Computed values

Within r²SCAN, a Hg_Ge center in rutile GeO2 (M_tot = 0 μ_B at q = +2, M_tot = 1 μ_B at q = +1) (remark: one charge would lose its carrier to a band; this method missed its lab check) is found to have a transition level above valence band (+2/+1) of -0.50 eV and a transition level below conduction band (+2/+1) of 3.01 eV.
A Pd_Al center in cubic Ga7AlAs8 [F-43m] (ordered alloy) was studied in HSE (remark: spin-orbit coupling matters here, and is left out; less sure for a partly filled d or f shell; a lower state may be missing), where its transition level above valence band (-1/-2) equals 1.16 eV and its transition level below conduction band (-1/-2) equals 0.33 eV.
An As_Ga center in 3C-GaP (M_tot = 1 μ_B at q = +1, M_tot = 0 μ_B at q = 0) was studied in DD-r2SCAN, where its transition level above valence band (+1/0) equals 1.18 eV and its transition level below conduction band (+1/0) equals 1.17 eV.
Within DD-r2SCAN, the V_Al–N_O center in rhombohedral perovskite LaAlO3 (ground-state structure at each charge state q) (remark: not checked against measurements) is found to have a transition level above valence band (+2/+1) of 2.02 eV.
A Li_Mg center in cubic Mg3CdTe4 [P-43m] (ordered alloy) was studied in DD-RSH-CAM (remark: spin-orbit coupling matters here, and is left out; this method missed its lab check), where its transition level above valence band (+1/-1) equals 0.69 eV and its transition level below conduction band (+1/-1) equals 2.66 eV.
Within r2SCAN+rVV10, substitutional Ga on the Sn site in a freestanding puckered SnSe monolayer (remark: one charge is never the lowest in HSE06 (negative U); such values missed their lab check) is found to have a transition level above valence band (+1/0) of 0.64 eV, a transition level below conduction band (+1/0) of 0.75 eV, a transition level relative to the vacuum level (+1/0) of -4.01 eV, a transition level above valence band (0/-1) of 0.62 eV, a transition level below conduction band (0/-1) of 0.77 eV and a transition level relative to the vacuum level (0/-1) of -4.04 eV.
Within PBEsol on r2SCAN geometries, interstitially incorporated Co in amorphous TiSi2O6 (ground-state site in each structural model, averaged over models) (remark: not checked against measurements; a learned potential made the glass; charge or spin leaves the guest in some cells; this method may prefer other sites) is found to have a transition level above valence band (+1/0) of 2.38 eV.
A Co_Al center in wurtzite AlN (M_tot = 3 μ_B at q = -1, M_tot = 2 μ_B at q = -2) was studied in r²SCAN (remark: this method missed its lab check), where its transition level above valence band (-1/-2) equals 4.73 eV and its transition level below conduction band (-1/-2) equals 0.18 eV.
Sc on Li's site in ferroelectric LiNbO3 [R3c] was studied in HSE (remark: less sure for a partly filled d or f shell; the host's gap is unsure), where its transition level above valence band (+2/+1) equals 4.52 eV and its transition level below conduction band (+2/+1) equals 0.61 eV.
Within DD-r2SCAN, the Sb_Si–Bi_Si center in diamond cubic Si [Fd-3m] (M_tot = 0 μ_B at q = +2, M_tot = 1 μ_B at q = +1) (remark: the pair isn't bound at some charges) is found to have a transition level above valence band (+2/+1) of 0.73 eV and a transition level below conduction band (+2/+1) of 0.42 eV.
A Zr_Y center in cubic Y2O3 [Ia-3] (Y site surrounded by 6 O atoms averaging 2.28 Å away, m_tot(q = 0) = 1 μB, m_tot(q = -1) = 0 μB, q = 0 not in its ground-state configuration) was studied in DD-r2SCAN, where its transition level above valence band (0/-1) equals 6.08 eV and its transition level below conduction band (0/-1) equals 0.74 eV.
Within HSE, Ge on Al's site next to a vacancy of Al in alpha-Al2O3 [R-3c] (in its lowest form at each charge) (remark: not checked against measurements) is found to have a transition level above valence band (-1/-2) of 1.57 eV, a pressure coefficient of the transition level's height above the valence band (-1/-2) of 5 meV/GPa and a pressure coefficient of the transition level's depth below the conduction band (-1/-2) of 47 meV/GPa.
Within r²SCAN, Ti on Mg's site in MgO [Fm-3m] (net spin 0 μB at charge +2 and 1 μB at charge +1) (remark: this method missed its lab check) is found to have a transition level above valence band (+2/+1) of 2.59 eV and a transition level below conduction band (+2/+1) of 3.10 eV.
Within dielectric-dependent range-separated hybrid r2SCAN, an adatom of Ti on free-standing monolayer WSe2 (2H) under 2% biaxial tension (remark: such values missed their lab check) is found to have a transition level above valence band (+2/+1) of 0.29 eV, a transition level below conduction band (+2/+1) of 2.00 eV, a transition level relative to the vacuum level (+2/+1) of -5.56 eV, a transition level above valence band (+1/0) of 0.60 eV, a transition level below conduction band (+1/0) of 1.69 eV and a transition level relative to the vacuum level (+1/0) of -5.25 eV.
Within DD-PBE0 on r2SCAN geometries, interstitially incorporated Ni in amorphous Ta3N5 (ground-state site in each structural model, averaged over models) (remark: not checked against measurements; a learned potential made the glass; charge or spin leaves the guest in some cells; an electronic state is unsure) is found to have a transition level above valence band (+1/0) of 1.43 eV.
Within G0W0 from r2SCAN + r2SCAN relaxation energies, a W_i center in monoclinic ZrO2 [P21/c] (remark: a lower state may be missing; spin-orbit coupling matters here, and is left out; less sure for a partly filled d or f shell; a charge may not be stable; the host's gap may be too narrow; not converged with the cell's size; not checked against measurements) is found to have a transition level above valence band (-1/-2) of 4.88 eV.